Calculated properties

Compound & Symmetry & Functional & Lowest optical phonon at the zone centre (negative if imaginary) [cm⁻¹] \\
\hline
Ta$_2$Nb$_2$GeSi & P4mm & HSE06 & 74.23 \\